{"compound": "calcium and germanium co-doped AlN, hexagonal BN-like polymorph with planarity enforced, 4.17% and 4.17% of cation sites respectively", "system": "stress-free, one quasi-random Al44Ca2Ge2N48 cell", "method": "DFT (r2SCAN)", "remark": "not checked against measurements", "ΔE relative to wurtzite [meV per formula unit]": 252.4}
{"compound": "h-BN-like bulk ZnO (layers kept flat) with 4.17% of the cations replaced by Na and 2.08% of the O atoms removed for charge compensation", "system": "stress-free, one quasi-random Zn46Na2O47 cell", "method": "DFT (PBEsol)", "remark": "not checked against measurements", "ΔE relative to wurtzite [meV per formula unit]": 98.2}
{"compound": "Be+Si co-substituted AlN in the zinc blende structure (cation site fractions: Be 4.17%, Si 4.17%)", "system": "stress-free, one quasi-random Al44Be2Si2N48 cell", "method": "DFT-LDA", "remark": "not checked against measurements", "ΔE relative to wurtzite [meV per formula unit]": 48.8}
{"compound": "layered hexagonal (held flat) AlN with Zn on 12.5% of the cation sites and W on 4.17% of the cation sites", "system": "stress-free, one quasi-random Al40Zn6W2N48 cell", "method": "HSE06 on r²SCAN+rVV10 geometries", "remark": "not checked against measurements", "ΔE relative to wurtzite [meV per formula unit]": 188.0}
{"compound": "zinc blende Al0.75Sc0.25N with Si on 4.17% of the cation sites and C on 4.17% of the anion sites", "system": "stress-free, one quasi-random Al34Sc12Si2C2N46 cell", "method": "DFT (r2SCAN)", "remark": "not checked against measurements", "ΔE relative to wurtzite [meV per formula unit]": 94.0}
{"compound": "layered hexagonal (held flat) Al0.67Sc0.33N with Zn on 2.08% of the cation sites and Hf on 2.08% of the cation sites", "system": "stress-free, one quasi-random Al30Sc16HfZnN48 cell", "method": "DFT (PBEsol)", "remark": "not checked against measurements", "ΔE relative to wurtzite [meV per formula unit]": 34.5}
{"compound": "zinc blende AlN with Sr on 12.5% of the cation sites and Ti on 12.5% of the cation sites", "system": "stress-free, one quasi-random Al36Sr6Ti6N48 cell", "method": "DFT (r2SCAN)", "remark": "not checked against measurements", "ΔE relative to wurtzite [meV per formula unit]": 63.5}
{"compound": "Sr+Si co-substituted AlN in the zinc blende structure (cation site fractions: Sr 8.33%, Si 8.33%)", "system": "stress-free, one quasi-random Al40Sr4Si4N48 cell", "method": "DFT (PBEsol)", "remark": "not checked against measurements", "ΔE relative to wurtzite [meV per formula unit]": 25.7}
{"compound": "ZnO in the NaCl (B1) structure with 8.33% aluminum on the metal sites and compensating metal vacancies on 4.17% of them", "system": "stress-free, one quasi-random Zn42Al4O48 cell", "method": "DFT (r2SCAN)", "remark": "the same calculation in r2SCAN+rVV10 missed its lab check", "ΔE relative to wurtzite [meV per formula unit]": 150.6}
{"compound": "(Zn, Ge)-codoped AlN in the rocksalt structure (4.17% and 4.17% of cation sites, respectively)", "system": "stress-free, one quasi-random Al44Zn2Ge2N48 cell", "method": "DFT-LDA", "remark": "the same calculation in r2SCAN+rVV10 missed its lab check", "ΔE relative to wurtzite [meV per formula unit]": 265.2}
{"compound": "zinc-blende-type GaN alloyed with Cr at a cation fraction of 4.17%", "system": "stress-free, one quasi-random Ga46Cr2N48 cell", "method": "DFT (PBEsol)", "remark": "not checked against measurements", "ΔE relative to wurtzite [meV per formula unit]": 8.4}
{"compound": "lithium and aluminum co-doped ZnO, hexagonal BN-like polymorph with planarity enforced, 25% and 25% of cation sites respectively", "system": "stress-free, one quasi-random Zn24Li12Al12O48 cell", "method": "HSE06 on r²SCAN+rVV10 geometries", "remark": "not checked against measurements", "ΔE relative to wurtzite [meV per formula unit]": 69.6}
{"compound": "zinc blende AlN with Mg on 16.7% of the cation sites and Sn on 16.7% of the cation sites", "system": "stress-free, one quasi-random Al32Mg8Sn8N48 cell", "method": "DFT-LDA", "remark": "not checked against measurements", "ΔE relative to wurtzite [meV per formula unit]": 13.9}
{"compound": "zinc blende Al0.75Sc0.25N with C on 2.08% of the anion sites and O on 2.08% of the anion sites", "system": "stress-free, one quasi-random Al36Sc12CN46O cell", "method": "DFT (PBEsol)", "remark": "not checked against measurements", "ΔE relative to wurtzite [meV per formula unit]": 100.2}
{"compound": "Zn0.67Mg0.33O in the NaCl (B1) structure with 4.17% cerium on the metal sites and compensating metal vacancies on 4.17% of them", "system": "stress-free, one quasi-random Zn28Mg16Ce2O48 cell", "method": "DFT (r2SCAN)", "remark": "the same calculation in r2SCAN+rVV10 missed its lab check", "ΔE relative to wurtzite [meV per formula unit]": 25.3}
{"compound": "Mg+Hf co-substituted AlN in the zinc blende structure (cation site fractions: Mg 25%, Hf 25%)", "system": "stress-free, one quasi-random Al24Mg12Hf12N48 cell", "method": "r²SCAN+rVV10", "remark": "not checked against measurements", "ΔE relative to wurtzite [meV per formula unit]": 37.0}
{"compound": "In+La co-substituted AlN in the zinc blende structure (cation site fractions: In 8.33%, La 8.33%)", "system": "stress-free, one quasi-random Al40In4La4N48 cell", "method": "DFT (r2SCAN)", "remark": "not checked against measurements", "ΔE relative to wurtzite [meV per formula unit]": 46.6}
{"compound": "Nd-doped layered hexagonal AlN (4.17% of cation sites, layers held flat)", "system": "stress-free, one quasi-random Al46Nd2N48 cell", "method": "DFT (r2SCAN)", "remark": "not checked against measurements", "ΔE relative to wurtzite [meV per formula unit]": 262.1}
{"compound": "Zn0.67Mg0.33O:Al with compensating cation vacancies, layered hexagonal with the layers fixed flat, cation-site fractions 8.33% Al and 4.17% vacant", "system": "stress-free, one quasi-random Zn26Mg16Al4O48 cell", "method": "DFT-LDA", "remark": "not checked against measurements", "ΔE relative to wurtzite [meV per formula unit]": 5.0}
{"compound": "ZnO:Si with compensating cation vacancies, layered hexagonal with the layers fixed flat, cation-site fractions 4.17% Si and 4.17% vacant", "system": "stress-free, one quasi-random Zn44Si2O48 cell", "method": "HSE06 on r²SCAN+rVV10 geometries", "remark": "not checked against measurements", "ΔE relative to wurtzite [meV per formula unit]": 119.5}
{"compound": "cubic zinc blende AlN with P replacing 8.33% of the anions", "system": "stress-free, Al48P4N44 cell", "method": "HSE06 on r²SCAN+rVV10 geometries", "remark": "not checked against measurements", "ΔE relative to wurtzite [meV per formula unit]": 47.8}
{"compound": "Mg+Zr co-substituted AlN in the zinc blende structure (cation site fractions: Mg 12.5%, Zr 12.5%)", "system": "stress-free, one quasi-random Al36Mg6Zr6N48 cell", "method": "DFT-LDA", "remark": "not checked against measurements", "ΔE relative to wurtzite [meV per formula unit]": 39.9}
{"compound": "(Zn, Ge)-codoped AlN in the rocksalt structure (12.5% and 12.5% of cation sites, respectively)", "system": "stress-free, one quasi-random Al36Zn6Ge6N48 cell", "method": "DFT (PBEsol)", "remark": "the same calculation in r2SCAN+rVV10 missed its lab check", "ΔE relative to wurtzite [meV per formula unit]": 353.7}
{"compound": "Zn0.67Mg0.33O in the NaCl (B1) structure with 12.5% scandium on the metal sites and compensating metal vacancies on 6.25% of them", "system": "stress-free, one quasi-random Zn23Mg16Sc6O48 cell", "method": "DFT (PBEsol)", "remark": "the same calculation in r2SCAN+rVV10 missed its lab check", "ΔE relative to wurtzite [meV per formula unit]": -88.5}